Computed values

Q: What does HISS give for interstitial O near the interface of Si2N2O on Si(001) (4.4 Å into the amorphous Si2N2O from interface 1, bonded to 2 Si at charge 0, bonded to 3 Si at charge -2) (remark: one site in one model; a metastable level in HSE06; not converged with the cell's size; the same calculation in HSE06 missed its lab check)?
A: The Fermi energy relative to the Si VBM at which charge states -1 and -2 are equally stable is 0.60 eV.

Task: estimate the RPBE//r2SCAN+rVV10 result for O/Au(111) with 6.9 O atoms nm⁻² adsorbed on the originally clean surface (0.87 nm² cell) (remark: a rebuilt layer, which a real surface needn't reach; r2SCAN+rVV10 missed its lab check on level shifts).
Answer: φ 6.09 eV and modification-induced work function change, ΔΦ 1.10 eV